Q: What does scalar-relativistic CCSD(T) give for the hydrogen–iodine neutral-atom pair in isolation (vs. E_cm, classical scattering on the repulsive part of V(r), lowest state found) (remark: not checked against measurements)?
A: The elastic momentum-transfer cross section Q_m at 100 eV is 1.22 Å², the elastic momentum-transfer cross section Q_m at 300 eV is 0.568 Å², the elastic momentum-transfer cross section Q_m at 1000 eV is 0.210 Å² and the elastic momentum-transfer cross section Q_m at 3000 eV is 0.0681 Å².

Task: estimate the scalar-relativistic CCSD(T) result for the sodium–copper neutral-atom pair in isolation (vs. E_cm, classical scattering on the repulsive part of V(r), lowest state found) (remark: not checked against measurements; less sure, as one determinant describes the pair poorly).
Answer: elastic momentum-transfer cross section Q_m at 100 eV 2.72 Å², elastic momentum-transfer cross section Q_m at 300 eV 1.60 Å², elastic momentum-transfer cross section Q_m at 1000 eV 0.751 Å² and elastic momentum-transfer cross section Q_m at 3000 eV 0.345 Å²

Task: estimate the scalar-relativistic CCSD(T) result for an isolated neutral Y–Y atom pair (vs. E_cm, classical scattering on the repulsive part of V(r), lowest state found) (remark: not checked against measurements).
Answer: elastic momentum-transfer cross section Q_m at 100 eV 5.08 Å², elastic momentum-transfer cross section Q_m at 300 eV 3.14 Å² and elastic momentum-transfer cross section Q_m at 1000 eV 1.65 Å²

Task: estimate the scalar-relativistic MP2 result for an isolated pair of neutral Zr and Pb atoms (lowest electronic state found, classical scattering by the repulsive part of the potential, by centre-of-mass energy) (remark: not checked against measurements; less sure, as one determinant describes the pair poorly).
Answer: elastic momentum-transfer cross section Q_m at 100 eV 5.75 Å², elastic momentum-transfer cross section Q_m at 300 eV 3.65 Å², elastic momentum-transfer cross section Q_m at 1000 eV 2.08 Å² and elastic momentum-transfer cross section Q_m at 3000 eV 1.15 Å²

Task: estimate the scalar-relativistic LDA result for the nickel–rhenium neutral-atom pair in isolation (vs. E_cm, classical scattering on the repulsive part of V(r), lowest state found) (remark: not checked against measurements).
Answer: elastic momentum-transfer cross section Q_m at 100 eV 3.99 Å², elastic momentum-transfer cross section Q_m at 300 eV 2.66 Å², elastic momentum-transfer cross section Q_m at 1000 eV 1.57 Å² and elastic momentum-transfer cross section Q_m at 3000 eV 0.886 Å²

Q: What does scalar-relativistic MP2 give for the nitrogen–potassium neutral-atom pair in isolation (vs. E_cm, classical scattering on the repulsive part of V(r), lowest state found) (remark: not checked against measurements)?
A: The elastic momentum-transfer cross section Q_m at 100 eV is 2.03 Å², the elastic momentum-transfer cross section Q_m at 300 eV is 1.18 Å², the elastic momentum-transfer cross section Q_m at 1000 eV is 0.499 Å² and the elastic momentum-transfer cross section Q_m at 3000 eV is 0.196 Å².

Task: estimate the scalar-relativistic PBE0 result for the cobalt–xenon neutral-atom pair in isolation (vs. E_cm, classical scattering on the repulsive part of V(r), lowest state found) (remark: not checked against measurements).
Answer: elastic momentum-transfer cross section Q_m at 100 eV 4.40 Å², elastic momentum-transfer cross section Q_m at 300 eV 2.78 Å², elastic momentum-transfer cross section Q_m at 1000 eV 1.53 Å² and elastic momentum-transfer cross section Q_m at 3000 eV 0.810 Å²

Q: What does scalar-relativistic ωB97M-V give for the aluminum–antimony neutral-atom pair in isolation (vs. E_cm, classical scattering on the repulsive part of V(r), lowest state found) (remark: not checked against measurements)?
A: The elastic momentum-transfer cross section Q_m at 100 eV is 3.87 Å², the elastic momentum-transfer cross section Q_m at 300 eV is 2.33 Å² and the elastic momentum-transfer cross section Q_m at 1000 eV is 1.20 Å².

Q: What does scalar-relativistic Hartree-Fock give for the sulfur–titanium neutral-atom pair in isolation (vs. E_cm, classical scattering on the repulsive part of V(r), lowest state found) (remark: not checked against measurements)?
A: The elastic momentum-transfer cross section Q_m at 100 eV is 3.31 Å², the elastic momentum-transfer cross section Q_m at 300 eV is 1.93 Å², the elastic momentum-transfer cross section Q_m at 1000 eV is 0.890 Å² and the elastic momentum-transfer cross section Q_m at 3000 eV is 0.392 Å².

Q: What does scalar-relativistic LDA give for the rubidium–thallium neutral-atom pair in isolation (vs. E_cm, classical scattering on the repulsive part of V(r), lowest state found) (remark: not checked against measurements)?
A: The elastic momentum-transfer cross section Q_m at 100 eV is 5.51 Å², the elastic momentum-transfer cross section Q_m at 300 eV is 3.48 Å², the elastic momentum-transfer cross section Q_m at 1000 eV is 1.99 Å² and the elastic momentum-transfer cross section Q_m at 3000 eV is 1.09 Å².

Task: estimate the scalar-relativistic PBE0 result for the vanadium–tellurium neutral-atom pair in isolation (vs. E_cm, classical scattering on the repulsive part of V(r), lowest state found) (remark: not checked against measurements).
Answer: elastic momentum-transfer cross section Q_m at 100 eV 4.68 Å², elastic momentum-transfer cross section Q_m at 300 eV 2.87 Å², elastic momentum-transfer cross section Q_m at 1000 eV 1.47 Å² and elastic momentum-transfer cross section Q_m at 3000 eV 0.761 Å²

Task: estimate the scalar-relativistic ωB97M-V result for the beryllium–mercury neutral-atom pair in isolation (vs. E_cm, classical scattering on the repulsive part of V(r), lowest state found) (remark: not checked against measurements).
Answer: elastic momentum-transfer cross section Q_m at 100 eV 2.63 Å², elastic momentum-transfer cross section Q_m at 300 eV 1.47 Å², elastic momentum-transfer cross section Q_m at 1000 eV 0.671 Å² and elastic momentum-transfer cross section Q_m at 3000 eV 0.295 Å²

Task: estimate the scalar-relativistic MP2 result for the nickel–silver neutral-atom pair in isolation (vs. E_cm, classical scattering on the repulsive part of V(r), lowest state found) (remark: not checked against measurements; less sure, as one determinant describes the pair poorly).
Answer: elastic momentum-transfer cross section Q_m at 100 eV 4.15 Å²

Q: What does scalar-relativistic r2SCAN give for the calcium–gallium neutral-atom pair in isolation (vs. E_cm, classical scattering on the repulsive part of V(r), lowest state found) (remark: not checked against measurements)?
A: The elastic momentum-transfer cross section Q_m at 100 eV is 3.68 Å², the elastic momentum-transfer cross section Q_m at 300 eV is 2.11 Å², the elastic momentum-transfer cross section Q_m at 1000 eV is 1.06 Å² and the elastic momentum-transfer cross section Q_m at 3000 eV is 0.532 Å².

Q: What does scalar-relativistic r2SCAN give for the titanium–nickel neutral-atom pair in isolation (vs. E_cm, classical scattering on the repulsive part of V(r), lowest state found) (remark: not checked against measurements)?
A: The elastic momentum-transfer cross section Q_m at 100 eV is 2.98 Å², the elastic momentum-transfer cross section Q_m at 300 eV is 1.85 Å², the elastic momentum-transfer cross section Q_m at 1000 eV is 1.01 Å² and the elastic momentum-transfer cross section Q_m at 3000 eV is 0.520 Å².

Q: What does scalar-relativistic Hartree-Fock give for an isolated pair of neutral Be and I atoms (lowest electronic state found, classical scattering by the repulsive part of the potential, by centre-of-mass energy) (remark: not checked against measurements)?
A: The elastic momentum-transfer cross section Q_m at 100 eV is 2.76 Å², the elastic momentum-transfer cross section Q_m at 300 eV is 1.44 Å² and the elastic momentum-transfer cross section Q_m at 1000 eV is 0.629 Å².